compound & symmetry & system & theory & remark & result \\
\hline
GaAl₂As₂P(010) surface & Cm, #8 & slab thickness = 10.0 Å & AM05 & - & E_vac − E_CBM 4.4 eV \\
RuPt(112̄0) surface & P6̄m2, #187 & slab thickness = 9.6 Å & r2SCAN & - & average nearest-neighbor distance 2.598 Å; geometric slab thickness excluding atomic radii 8.140 Å; smallest interatomic separation 2.485 Å \\
Hf₂ZrS₆ & P3̄m1, #164 & neutral Hf vacancy defect (VHf), 36-atom supercell, referenced to the pure elements & PBE+D3(BJ) & - & defect formation enthalpy ΔHf 9.2 eV \\
Tl(112̄0) surface & P6₃/mmc, #194 & slab thickness = 8.6 Å & PBEsol & doubtful & average DOS within approximately ±0.2 eV of the Fermi level 0.442 states/eV per atom \\
CoNiSi₄(112̄0) surface & R3̄m, #166 & slab thickness = 5.7 Å & PBEsol & - & average DOS within approximately ±0.2 eV of the Fermi level 0.572 states/eV per atom \\
GaAl₂P₂As & P3m1, #156 & Pb incorporated on the Al sublattice (PbAl) (next to 3 As and 1 P), 1 of 8 replaced & PBE & doubtful & total spin magnetic moment of the cell 0.000 Bohr magnetons; highest spin magnetic moment among all atomic sites 0.000 Bohr magnetons \\
Hf2TaS2Se4 & Cm & - & PBE+D3(BJ) & - & mean layer spacing 6.022 Å \\
ε-Fe2N-type W₂C & - & neutral H at an interstitial site (Hᵢ), 27-atom host supercell & r2SCAN & - & average DOS within approximately ±0.4 eV of the Fermi level 0.517 states/eV per atom \\